Calculated properties

At the DD-r2SCANH with spin-orbit coupling level, BaSnF6 in R-3 shows a bandgap difference (lowest direct − fundamental, DD-r2SCANH) of 0.02 eV.

According to DD-r2SCANH with spin-orbit coupling, O8 Sn6 Ti1 in F-43m has a bandgap difference (lowest direct − fundamental, DD-r2SCANH) of 0.03 eV.

According to DD-r2SCANH with spin-orbit coupling, ZnBeSi2N4 in Pc has a bandgap difference (lowest direct − fundamental, DD-r2SCANH) of 0.08 eV.

At the DD-r2SCANH with spin-orbit coupling level, Cu1 In1 Mg2 Se4 in Cm shows a bandgap difference (lowest direct − fundamental, DD-r2SCANH) of 0.00 eV.

At the DD-r2SCANH level, Be1 Li1 O4 V1 in R3 shows a bandgap difference (lowest direct − fundamental, DD-r2SCANH) of 0.00 eV.

According to DD-r2SCANH with spin-orbit coupling, PbTiI6 in P-3m1 has a bandgap difference (lowest direct − fundamental, DD-r2SCANH) of 0.03 eV.

At the DD-r2SCANH with spin-orbit coupling level, AgInW2O8 (silver indium tungstate) in P2/c shows a bandgap difference (lowest direct − fundamental, DD-r2SCANH) of 0.07 eV.

At the DD-r2SCANH with spin-orbit coupling level, Hf1 O8 Sn3 in Pmmm shows a bandgap difference (lowest direct − fundamental, DD-r2SCANH) of 0.00 eV.